Computed values

| Compound | Symmetry | Case | Method | Remark | Result |
|---|---|---|---|---|---|
| InGaS2 | P63mc, No. 186 | 2D slab, layer count 3 | optB88-vdW | doubtful | electron affinity 5.2 eV |
| Cs6TeSF2 | Fm-3m, No. 225 | - | r2SCAN+D4 | - | formation energy -1.9 eV atom⁻¹ |
| ZrNbC2 | R-3m, No. 166 | (11-20) face, 9.6 Å thin film | r²SCAN | - | electron work function 3.3 eV |
| Hf3Zr2N5 | Immm, No. 71 | (010) face, 4.5 Å thin film | LDA | doubtful: it includes the strain energy of another functional's geometry | surface formation energy 2.0 J m⁻² |
| Al2GaP3 | P3m1, No. 156 | point defect Al_i^{0}, simulation box of 24 atoms | GGA-PBE | - | greatest distance moved by any host atom 0.182 Å |
| Hf2SiGeO8 | Cm | - | r²SCAN | doubtful | reciprocal of the direction-averaged inverse hole effective mass 2.646 m0 |
| LiNbO3-type magnesium metasilicate | - | point defect V_Si^{0}, 40-atom supercell, referenced to the pure elements | SevenNet-0+D3(BJ) (machine-learned potential) | - | defect formation enthalpy ΔH_f 12.5 eV |
| tantalum mononitride (TaN) | P-62m, No. 189 | (10-10) face, 11.9 Å thin film | LDA | - | surface formation energy 3.2 J m⁻² |
| orthorhombic zinc germanium nitride | Pna21, No. 33 | (100) face, 8.3 Å thin film | PET-OMat-S+D3(BJ) (machine-learned potential) | - | surface formation energy 1.9 J m⁻² |
| wolframite indium tantalate | - | point defect V_O^{0} (next to 1 In and 2 Ta), 24-atom supercell, referenced to the pure elements | MACE-MPA-0+D3(BJ) (machine-learned potential) | - | defect formation enthalpy ΔH_f 5.0 eV |
| Ni2In3 | - | thin film exposing the (0001) face, ≈10-Å-thick layer | GGA-PBEsol | - | lattice constant a 4.349 Å; mean nearest-neighbour distance 2.617 Å; thickness d from the bottommost to the topmost atom 8.945 Å |
| TiNbGe4 | F222, No. 22 | (110) face, 4.3 Å thin film | r²SCAN | - | density of states within about 0.2 eV of the Fermi energy 0.369 states/eV per atom |